Computed values

When MoBe8Sn4Si3As16 in I-4 is calculated with r²SCAN (remark: the magnetic order is undecided), the largest atomic moment is 1.31 μB, the magnetisation is 0.04 T and the lead of parallel spins over the best other order is -1 meV per magnetic atom.
We ran r²SCAN on Bi2FeAlO6 in Pc and found that its volume is 12.6 Å³/atom.
We ran r²SCAN on the Mo5GeB2 (001) surface in I4/mcm (remark: on the Mo side of (001), next to Mo) and found that its barrier to splitting adsorbed NH3 in r2SCAN is 0.81 eV, its energy of NH3's fragments side by side in r2SCAN is -1.96 eV and its transition-state energy for splitting NH3 in r2SCAN is -0.328 eV.
When ScV6Ge6 in P6/mmm is calculated with r²SCAN, the shear modulus is 108 GPa and the Young's modulus is 262 GPa.